DFT results

1. Ca2TaNbO7 [Cm]: r²SCAN mean interatomic distance between niobium and its 4 nearest neighbouring atoms 1.874 Å, mean interatomic distance between tantalum and its 4 nearest neighbouring atoms 1.880 Å